Simulation summary

Q: What does r²SCAN+rVV10 give for Mg and W co-doped wurtzite GaN (37.5% and 12.5% of cation sites, respectively) (stress-free, one quasi-random Ga24Mg18W6N48 cell)?
A: The volume per cation is 24.43 Å3, the c-to-a ratio is 1.574 and the mean dimensionless internal parameter, u is 0.3900.

Task: estimate the r²SCAN+rVV10 result for charge-compensated Ga-doped tetragonal ZrO2 (P42/nmc) with Ga on 6.25% of cation sites and vacancies on 1.56% of O sites (clamped to the polar phase's (111) plane at -3% biaxial strain, in its own lowest orientation, one quasi-random Zr30Ga2O63 cell) (remark: the tetragonal cell is distorted, and is tetragonal only on average).
Answer: volume per cation 33.35 Å3 and average biaxial film stress σ_f (compressive negative) -3.0 GPa

Q: What does r²SCAN+rVV10 give for wurtzite ZnO with 66.7% Mg on the cation sublattice ((0001) film at -3% biaxial strain, one quasi-random Mg32Zn16O48 cell, lowest unconstrained path found for polarization reversal in 48 formula units)?
A: The volume per cation site at the transition state is 23.28 Å3, the ratio of lattice constants c/a at the transition state is 1.705 and the calculated bandgap energy (at the transition state) is 2.87 eV.

Q: What does r²SCAN+rVV10 give for HfO2 in space group Pca2₁ (No. 29) ((111) film at 0% biaxial strain)?
A: The volume per cation is 33.10 Å3, the average anion off-centering along the polar direction, relative to the fluorite sites is 0.287 angstrom and the average biaxial film stress σ_f (compressive negative) is 0.0 GPa.

Task: estimate the r²SCAN+rVV10 result for 6.25 cat% Al-doped polar orthorhombic HfO2 (Pca21) with charge-compensating vacancies on 1.56% of the oxygen sites and dopants sequentially filling neighboring cation layers perpendicular to the c axis (stress-free, Hf30Al2O63 cell, uniform polarization reversal through the tetragonal structure) (remark: the tetragonal structure is distorted).
Answer: volume per cation site at the transition state 33.14 Å3 and calculated bandgap energy (at the transition state) 4.61 eV

Q: What does r²SCAN+rVV10 give for Pca2₁ Hf0.5Zr0.5O2 with 3.12% Ca on cation sites, compensated by vacancies on 1.56% of O sites ((001) film at +2% biaxial strain, one quasi-random Zr16Hf15CaO63 cell)?
A: The volume per cation is 34.63 Å3, the average anion off-centering along the polar direction, relative to the fluorite sites is 0.253 angstrom and the average biaxial film stress σ_f (compressive negative) is 8.1 GPa.

Task: estimate the r²SCAN+rVV10 result for Si-doped m-Hf0.5Zr0.5O2 (P21/c), 6.25 cat% Si (clamped to the polar phase's (111) plane at +1% biaxial strain, in its own lowest orientation, one quasi-random Hf15Zr15Si2O64 cell) (remark: the monoclinic phase is strongly distorted).
Answer: volume per cation 35.19 Å3 and average biaxial film stress σ_f (compressive negative) 5.1 GPa

Q: What does r²SCAN+rVV10 give for wurtzite AlN with 2.08% B on the cation sublattice (stress-free, one quasi-random Al47BN48 cell)?
A: The volume per cation is 20.53 Å3, the c-to-a ratio is 1.602 and the mean dimensionless internal parameter, u is 0.3816.

Q: What does r²SCAN+rVV10 give for Pca2₁ Hf0.5Zr0.5O2 with 6.25% Sc on cation sites, compensated by vacancies on 1.56% of O sites ((001) film at -3% biaxial strain, one quasi-random Hf15Zr15Sc2O63 cell, lowest unconstrained path found for polarization reversal in 32 formula units)?
A: The volume per cation site at the transition state is 32.24 Å3 and the calculated bandgap energy (at the transition state) is 3.77 eV.

Q: What does r²SCAN+rVV10 give for h-BN-like GaN with 8.33% Er substitution on the cation sublattice, layers constrained to be planar (stress-free, one quasi-random Ga44Er4N48 cell)?
A: The volume per cation is 22.99 Å3 and the c-to-a ratio is 1.399.

Task: estimate the r²SCAN+rVV10 result for zinc blende ZnO co-doped with 4.17% Li and 4.17% Ga on the cation sites (stress-free, one quasi-random Zn44Li2Ga2O48 cell).
Answer: volume per cation 23.25 Å3

Task: estimate the r²SCAN+rVV10 result for wurtzite GaN with 25% Sc on the cation sublattice ((0001) film at +2% biaxial strain, one quasi-random Ga36Sc12N48 cell, lowest unconstrained path found for polarization reversal in 48 formula units).
Answer: volume per cation site at the transition state 24.64 Å3, ratio of lattice constants c/a at the transition state 1.538 and calculated bandgap energy (at the transition state) 2.35 eV

Task: estimate the r²SCAN+rVV10 result for HfO2 (polar orthorhombic, Pca2_1) with Ce on 12.5% of cation sites, dopants filling adjacent cation planes in turn, the planes perpendicular to the orthorhombic c axis of the polar phase (stress-free, Hf28Ce4O64 cell, lowest unconstrained path found for polarization reversal in 32 formula units).
Answer: volume per cation site at the transition state 34.12 Å3 and calculated bandgap energy (at the transition state) 2.46 eV

Q: What does r²SCAN+rVV10 give for Pca2₁ Hf0.5Zr0.5O2 with 12.5% Y on cation sites, compensated by vacancies on 3.12% of O sites (stress-free, one quasi-random Hf14Zr14Y4O62 cell)?
A: The volume per cation is 34.20 Å3 and the average anion off-centering along the polar direction, relative to the fluorite sites is 0.235 angstrom.

Task: estimate the r²SCAN+rVV10 result for polar orthorhombic (Pca21) ZrO2 ((001) film at +1% biaxial strain, uniform polarization reversal through the tetragonal structure).
Answer: volume per cation site at the transition state 34.49 Å3 and calculated bandgap energy (at the transition state) 4.72 eV

Q: What does r²SCAN+rVV10 give for Pca2₁ HfO2 with 6.25% Co on cation sites, compensated by vacancies on 3.12% of O sites (stress-free, one quasi-random Hf30Co2O62 cell, uniform polarization reversal with oxygen crossing the cation planes, through Pbcm)?
A: The volume per cation site at the transition state is 32.49 Å3 and the calculated bandgap energy (at the transition state) is 1.96 eV.